Simulation summary

| formula | case | method | remark | result |
|---|---|---|---|---|
| zinc substituted for germanium or silicon at the interface of Ge grown on Si(001) | sheet concentration of 1.69×10¹⁴ atoms/cm² | HSE06 | - | substitutional impurity energy in the bulk of the silicon, referenced to the principal interfacial site 0.92 eV; relative energy (Ge site in the 2nd Ge atomic layer vs. main interface site) 0.00 eV; substitutional impurity energy in the bulk of the germanium, referenced to the principal interfacial site -0.11 eV |
| amorphous SiO2/largely crystalline HfO2 with an oxide layer of 50% Dy and 50% Ta | - | r2SCAN | a learned potential made the glass | threshold voltage shift -0.116 V; extra thickness 2.893 Å; ΔE per cation vs. crystalline oxide -0.010 eV |
| Zn in place of Ga at the interface of NiAl(001) on GaAs(001) | 1.56×10¹⁴ per cm² | r2SCAN | a nearly equal site gives another shift; a lone dopant may differ; an idealized interface; this method failed its lab check on Si and Ge | electron Schottky barrier height 0.50 eV; ΦBp 0.46 eV |
| Ag2GeS3(110)/BaZrN2(001) junction | - | r2SCAN+rVV10 with HSE06 band edges | - | VBO (Ag2GeS3 relative to BaZrN2) -0.55 eV; CBO (Ag2GeS3 relative to BaZrN2) -0.91 eV |
| junction between ZnTe0.0625Se0.9375 and Ge on Ge(110) | - | HSE06 + SOC | - | VBO (ZnTe0.0625Se0.9375 relative to Ge) -1.395 eV; calculated Eg(ZnSe0.9375Te0.0625) 2.186 eV; calculated Eg(Ge) 0.716 eV |
| Y4C5(010)/InGaSb2(100) [zincblende (110)] interface | - | r2SCAN+rVV10 | this method failed a lab check: work of separation | work of separation 1.76 J/m^2 |
| CuBSe2(110)/ScBO3(10-14) junction | - | r2SCAN+rVV10 with HSE06 band edges | - | VBO (CuBSe2 relative to ScBO3) 3.64 eV; CBO (CuBSe2 relative to ScBO3) -0.34 eV |
| HfTe3(001)/Pt2B(0001) interface | - | r2SCAN+rVV10 | - | work of separation 1.56 J/m^2; d_min (film–substrate) 2.68 Å; work function difference (HfTe3 minus Pt2B) -0.59 eV |
| P4/mbm V3B2(100) on Fm-3m BaSe(100) | - | r2SCAN+rVV10 with HSE06 band edges | this method failed a lab check: a barrier's change between two metals on one substrate | Schottky barrier to the conduction band 0.25 eV; Schottky barrier to the valence band 2.42 eV |
| a-HfO2/GaSb interface | - | r2SCAN with hybrid band edges | a learned potential made the glass; this method failed its lab check | CBO (HfO2 relative to GaSb) 2.408 eV; VBO (GaSb relative to HfO2) 3.308 eV |
| I4/mcm CuAl2(110) on R3m InGaZnO4(11-20) | - | r2SCAN+rVV10 | - | d_min (film–substrate) 1.77 Å; interface dipole potential step ΔV 0.55 eV |
| a-Al2O3 with a crystalline Mo3Al metal gate, with 2 O/nm² at the interface | - | r2SCAN with HSE06 band edges | a learned potential made the glass; doubtful | Schottky barrier to the valence band 4.154 eV |
| Sb(0001)/K2S(111) interface | - | r2SCAN+rVV10 | this method failed a lab check: work of separation | work of separation 0.22 J/m^2 |
| In(101)/hexagonal MoTe2(0001) interface | - | r2SCAN+rVV10 with HSE06 band edges | this method failed a lab check: a barrier's change between two metals on one substrate | Schottky barrier to the conduction band 0.22 eV; Schottky barrier to the valence band 0.99 eV |
| monolayer WSe2/Ru(11-20) interface | - | r2SCAN+rVV10 with HSE06 band edges | this method failed a lab check: a barrier's change between two contacts, against spectra | Schottky barrier to the conduction band 0.873 eV; Schottky barrier to the valence band 0.877 eV |
| P21/c SrBiO3(10-1) on P-4m2 InGaSb2(100) [zincblende (110)] | - | r2SCAN+rVV10 with HSE06 band edges | - | VBO (SrBiO3 relative to InGaSb2) 0.15 eV; CBO (SrBiO3 relative to InGaSb2) 1.13 eV |
| a-HfO2 with a crystalline Ti3Tl metal gate, with 2 O/nm² at the interface | - | r2SCAN | a learned potential made the glass; this method failed its lab check | effective work function 3.761 eV |
| Be(0001)/MoSi2(001) | - | r2SCAN+rVV10 | - | work of separation 2.47 J/m^2; adhesion energy Wad (capped at twice the metal's surface energy) 2.47 J/m^2; wetting angle θ 76 deg; interface distance d_int 1.93 Å |
| WS2/MoSeS heterobilayer | - | r2SCAN+rVV10 | - | interlayer binding energy 17.69 meV Å⁻²; vertical distance between the layers 3.386 Å; potential step due to the interface dipole -0.031 eV |
| TiRe(111)/CoSi2(111) interface | - | r2SCAN+rVV10 | - | work of separation 4.77 J/m^2; d_min (film–substrate) 2.41 Å; work function difference (TiRe minus CoSi2) -0.81 eV |
| R-3c Ga2O3(0001) on Fm-3m Al(111) | - | r2SCAN+rVV10 | this method missed its lab check | film k-value (static, out-of-plane) 17.8 |
| Ag3Sn contact on InAlAs2(110) | - | r2SCAN with HSE06 band edges | this method failed its lab check | Schottky barrier to the conduction band 0.71 eV; Schottky barrier to the valence band 0.65 eV |
| P-43m Cu3NbS4(110) on Fd-3m La2Hf2O7(110) | - | r2SCAN+rVV10 with HSE06 band edges | - | VBO (Cu3NbS4 relative to La2Hf2O7) 2.23 eV; CBO (Cu3NbS4 relative to La2Hf2O7) -1.10 eV |
| Fm-3m AcH2(111) on R-3 MgTiO3(0001) | - | r2SCAN+rVV10 | - | d_min (film–substrate) 2.35 Å; interface dipole potential step ΔV 0.09 eV |
| MgSiAs2(101)/Sr2In2O5(100) interface | - | r2SCAN+rVV10 | - | d_min (film–substrate) 1.89 Å |
| amorphous Be0.6La0.4O1.2 on 4H-SiC | - | r2SCAN with hybrid band edges | a learned potential made the glass | VBO (4H-SiC relative to Be0.6La0.4O1.2) 1.985 eV |
| CoAl(110) on B-ended AlB2(10−14) (aluminium diboride structure) | - | r2SCAN+rVV10 | - | work of separation 3.25 J/m^2; adhesion energy Wad (capped at twice the metal's surface energy) 3.25 J/m^2; wetting angle θ 78 deg; interface distance d_int 1.52 Å |
| CaGe contact on α-Ga2O3(0001) | - | r2SCAN with HSE06 band edges | this method failed its lab check | Schottky barrier to the conduction band -0.09 eV; Schottky barrier to the valence band 4.71 eV |
| Os(0001) on MgF2(110) (rutile structure) | - | r2SCAN+rVV10 with HSE06 band edges | - | Schottky barrier to the conduction band 3.25 eV |
| H in an interstitial position at the interface of a C54-phase TiSi2(311) film with Si(111) | sheet concentration of 1.3×10¹⁴ atoms/cm² | r2SCAN | the contact is strongly strained; an idealized interface; this method failed its lab check | ΔE_seg (bulk Si → interface) -1.42 eV; E_seg (bulk C54-TiSi2 → interface) -0.26 eV; ΔE(Si → C54-TiSi2) for the dopant, bulk to bulk -1.17 eV |
| HfPdSn(110)/Si(110) junction | - | r2SCAN+rVV10 with HSE06 band edges | - | VBO (HfPdSn relative to Si) 0.20 eV; CBO (HfPdSn relative to Si) -0.34 eV |
| SrSi contact on α-Ga2O3(0001) | - | r2SCAN with HSE06 band edges | this method failed its lab check | Schottky barrier to the conduction band 0.03 eV; Schottky barrier to the valence band 4.60 eV |